{"formula": "amorphous In-Ga-Zn oxide (In:Ga:Zn = 2:1:3)", "case": "O atom (bonded to 2 In and 1 Zn; 3.38 Å from the defect) at an O vacancy (charge 0; the missing O was bonded to 2 In and 1 Zn; nearest metals In at 1.7 Å, In at 2.2 Å, Zn at 2.4 Å, In at 3.0 Å and In at 3.1 Å)", "xc": "HSE06 on r2SCAN geometries", "remark": "such values missed their lab check; a learned potential made the glass", "¹⁷O quadrupolar coupling constant C_Q [MHz]": 5.70}
{"formula": "amorphous ternary oxide containing gallium and zinc in a mole ratio of 2 to 1", "case": "O atom (bonded to 3 Ga and 1 Zn; to 2 Ga and 1 Zn without the defect; 2.39 Å from the defect) at an O vacancy holding two H (charge 0; as two H on metals; the missing O was bonded to 2 Ga and 2 Zn; nearest metals Zn at 1.7 Å, Ga at 2.0 Å, Ga at 2.2 Å, Zn at 2.4 Å and Zn at 3.5 Å)", "xc": "r²SCAN", "remark": "such values missed their lab check; a learned potential made the glass", "¹⁷O quadrupolar coupling constant C_Q [MHz]": 3.27, "EFG asymmetry parameter η": 0.66}
{"formula": "amorphous ternary oxide containing indium and gallium in a mole ratio of 3 to 1", "case": "O atom (bonded to 4 In; 3.15 Å from the defect) at an O vacancy (charge +2; the missing O was bonded to 3 In; nearest metals In at 2.4 Å, In at 2.6 Å, In at 2.8 Å, In at 2.8 Å and Ga at 2.9 Å)", "xc": "r²SCAN", "remark": "such values missed their lab check; a learned potential made the glass", "¹⁷O quadrupolar coupling constant C_Q [MHz]": 4.05, "EFG asymmetry parameter η": 0.35}
{"formula": "non-crystalline In–Ga–Zn oxide with [In]:[Ga]:[Zn] = 3:1:1", "case": "O atom (bonded to 3 In and 1 Ga; 3.80 Å from the defect) at interstitial H (charge -1; as H on metal; nearest metals Zn at 1.6 Å, In at 2.0 Å, In at 2.7 Å, Ga at 3.1 Å and In at 3.4 Å)", "xc": "LAK on r2SCAN geometries", "remark": "such values missed their lab check; a learned potential made the glass; usually not the lowest form at this charge", "¹⁷O quadrupolar coupling constant C_Q [MHz]": 2.12}
{"formula": "non-crystalline In–Ga–Zn oxide with [In]:[Ga]:[Zn] = 3:2:1", "case": "O atom (bonded to 2 In and 1 Ga; to 3 In and 1 Ga without the defect; 3.27 Å from the defect) at an O vacancy (charge 0; the missing O was bonded to 4 In; nearest metals In at 1.7 Å, In at 2.1 Å, In at 2.1 Å, In at 2.3 Å and Ga at 3.3 Å)", "xc": "HSE06 on r2SCAN geometries", "remark": "such values missed their lab check; a learned potential made the glass; the sign means little, as η is near 1", "¹⁷O quadrupolar coupling constant C_Q [MHz]": 2.33}
{"formula": "non-crystalline In–Ga–Zn oxide with [In]:[Ga]:[Zn] = 1:3:6", "case": "O atom (bonded to 2 Ga and 1 Zn at 1.83 to 2.07 Å), quenched structure 6, no defects", "xc": "LAK on r2SCAN geometries", "remark": "such values missed their lab check; a learned potential made the glass", "¹⁷O quadrupolar coupling constant C_Q [MHz]": 5.46}
{"formula": "amorphous ternary oxide containing indium and zinc in a mole ratio of 1 to 2", "case": "O atom (bonded to 2 In and 2 Zn; 3.38 Å from the defect) at interstitial H (charge -1; as a hydroxyl; nearest metals Zn at 2.3 Å, Zn at 2.4 Å, In at 2.8 Å, Zn at 3.0 Å and In at 3.0 Å)", "xc": "LAK on r2SCAN geometries", "remark": "such values missed their lab check; a learned potential made the glass; it may ionize in a larger cell; metals trap two of the electrons, and in HSE06 such forms are almost never as stable as charge +1", "¹⁷O quadrupolar coupling constant C_Q [MHz]": -0.65}
{"formula": "a-InGaZnO4 (cooling rate 3 K/ps)", "case": "O atom (bonded to 2 In and 1 Zn; to 2 In, 1 Ga and 1 Zn without the defect; 2.95 Å from the defect) at an O vacancy with one H 2.1 Å away (charge -1; as H on metal; the missing O was bonded to 2 In, 1 Ga and 1 Zn; the metals nearest to the vacant site are In at 1.3 Å, In at 2.1 Å, Ga at 2.3 Å, Zn at 2.7 Å and Ga at 3.4 Å)", "xc": "HSE06 on r2SCAN geometries", "remark": "such values missed their lab check; a learned potential made the glass; metals trap two of the electrons, and in HSE06 such forms are almost never as stable as charge +1", "¹⁷O quadrupolar coupling constant C_Q [MHz]": -3.04}
{"formula": "non-crystalline In–Ga–Zn oxide with [In]:[Ga]:[Zn] = 10:1:1", "case": "O atom (neighbours In at 2.04 Å (which has 5 O), In at 2.07 Å (5 O), In at 2.15 Å (6 O); 2.74 Å from the defect) at an O vacancy holding one H (charge -1; as H on metal; the missing O was bonded to 3 In and 1 Zn; nearest metals In at 2.1 Å, In at 2.1 Å, Zn at 2.2 Å, In at 2.6 Å and Zn at 3.7 Å)", "xc": "HSE06 on r2SCAN geometries", "remark": "such values missed their lab check; a learned potential made the glass; it may ionize in a larger cell; metals trap two of the electrons, and in HSE06 such forms are almost never as stable as charge +1; the sign means little, as η is near 1", "¹⁷O quadrupolar coupling constant C_Q [MHz]": 4.75, "EFG asymmetry parameter η": 0.98}
{"formula": "amorphous ternary oxide containing indium and zinc in a mole ratio of 2 to 1", "case": "O atom (bonded to 3 In at 2.04 to 2.11 Å), quenched structure 8, no defects", "xc": "r2SCAN with semicore states", "remark": "such values missed their lab check; a learned potential made the glass", "¹⁷O quadrupolar coupling constant C_Q [MHz]": 4.49}
{"formula": "amorphous ternary oxide containing gallium and zinc in a mole ratio of 5 to 1", "case": "O atom (bonded to 3 Ga at 1.81 to 2.03 Å), quenched structure 4, no defects", "xc": "LAK on r2SCAN geometries", "remark": "such values missed their lab check; a learned potential made the glass", "¹⁷O quadrupolar coupling constant C_Q [MHz]": 4.91}
{"formula": "non-crystalline In–Ga–Zn oxide with [In]:[Ga]:[Zn] = 1:1:2", "case": "O atom (bonded to 2 In and 2 Zn at 1.99 to 2.32 Å), quenched structure 7, no defects", "xc": "r2SCAN with semicore states", "remark": "such values missed their lab check; a learned potential made the glass", "¹⁷O quadrupolar coupling constant C_Q [MHz]": 1.74}
{"formula": "amorphous In-Zn oxide (In:Zn = 1:5)", "case": "O atom (bonded to 3 Zn; 2.83 Å from the defect) at interstitial H (charge -1; as a hydroxyl; nearest metals Zn at 2.4 Å, Zn at 2.4 Å, In at 2.6 Å, Zn at 2.7 Å and In at 2.9 Å)", "xc": "r²SCAN", "remark": "such values missed their lab check; a learned potential made the glass; it may ionize in a larger cell; metals trap two of the electrons, and in HSE06 such forms are almost never as stable as charge +1", "¹⁷O quadrupolar coupling constant C_Q [MHz]": 4.08, "EFG asymmetry parameter η": 0.52}
{"formula": "amorphous form of Ga2O3", "case": "O atom (bonded to 3 Ga; 3.06 Å from the defect) at an O vacancy holding one H (charge -1; as H on metal; the missing O was bonded to 3 Ga; nearest metals Ga at 1.4 Å, Ga at 1.7 Å, Ga at 2.1 Å, Ga at 3.1 Å and Ga at 3.5 Å)", "xc": "LAK on r2SCAN geometries", "remark": "such values missed their lab check; a learned potential made the glass; metals trap two of the electrons", "¹⁷O quadrupolar coupling constant C_Q [MHz]": 4.98}
{"formula": "amorphous In-Ga oxide (In:Ga = 1:5)", "case": "O atom (bonded to 3 Ga; 2.78 Å from the defect) at an O vacancy (charge 0; the missing O was bonded to 1 In and 2 Ga; nearest metals Ga at 1.4 Å, In at 1.7 Å, Ga at 2.6 Å, Ga at 3.5 Å and Ga at 3.5 Å)", "xc": "r²SCAN", "remark": "such values missed their lab check; a learned potential made the glass; includes a lasting rearrangement of the glass", "¹⁷O quadrupolar coupling constant C_Q [MHz]": 4.68, "EFG asymmetry parameter η": 0.74}
{"formula": "non-crystalline In–Ga–Zn oxide with [In]:[Ga]:[Zn] = 4:1:1", "case": "O atom (bonded to 3 In and 1 Zn at 2.06 to 2.24 Å), quenched structure 7, no defects", "xc": "r2SCAN with semicore states", "remark": "such values missed their lab check; a learned potential made the glass", "¹⁷O quadrupolar coupling constant C_Q [MHz]": -2.88}